DFT results

At the r²SCAN+rVV10 level, V5Pd [Cmmm] shows an average volume per atom of 13.4 Å³/atom. At the MACE-MPA-0 (machine-learned potential) level, ordered Pd5Zn0.5Cd0.5 [C2/m] shows a ΔHf of -0.20 eV atom⁻¹. According to DFT-PBEsol, ordered In0.25Ga0.25Al0.5P0.5Sb0.5 [P2] (+1.2% (001) biaxial strain) has a min. optical phonon freq. at Γ (imag. as negative) of 52.98 1/cm. At the DFT-r2SCAN level, BeS4Zn3 [R3m] (+1.6% axial strain in the [1-100] direction) shows a mean lateral strain ε_lat of -0.437 %. According to DFT-r2SCAN, Ag2GePbSr [Imm2] (at the lattice parameters of SrAg2GaGe) (remark: without LO-TO splitting) has an ω_max(Γ) of 262 1/cm. According to DFT-PBEsol, Cs2AlH5 [P4/mmm] has a single-crystal elastic constant C33 of 53.57 GPa, a single-crystal elastic constant C44 of 21.01 GPa, a νH of 0.187, a polycrystalline P-wave velocity of 3.528 km s⁻¹, a polycrystalline shear wave velocity of 2.190 km s⁻¹ and an elastic Debye temperature θD of 270.1 K. According to DFT-PBEsol, Si2S3O [C2] has an εs of 7.0. According to DFT-PBEsol, O4PtTe [I-4] has a min. optical phonon freq. at Γ (imag. as negative) of 136.4 1/cm. According to MACE-MPA-0 (machine-learned potential), In3PTe2 [I4/mmm] (remark: doubtful: it relaxed to a cell whose proportions differ from the given one's by over 8%) has an average volume per atom of 28.2 Å³/atom. According to DFT-HSE06, AgTi2 [I4/mmm] (+2% strain along [100], no Poisson relaxation) has a theoretical bandgap energy of 0.00 eV. According to mTASK, BiHNa2 [I4mm] has a conduction-band effective mass of 0.49 m0. At the DFT-PBEsol level, chalcopyrite-type CuN2P (-1.6% (110) biaxial strain) shows a min. optical phonon freq. at Γ (imag. as negative) of 112.0 1/cm, an average high-frequency dielectric constant of 6.845 and a polarization-averaged long-wavelength refractive index of 2.616.